Simulation summary

When Rb2Li2SiO4 (P-1) is calculated with r²SCAN, the hydrogenic donor binding energy is 166.81 meV, the donor Bohr radius is 6.0 angstrom and the static dielectric constant for point-charge screening is 8.1.

We ran r²SCAN on MgCd3S4 (No. 215) and found that its hydrogenic donor binding energy is 44.4 meV, its donor Bohr radius is 19.7 angstrom and its static dielectric constant for point-charge screening is 8.2.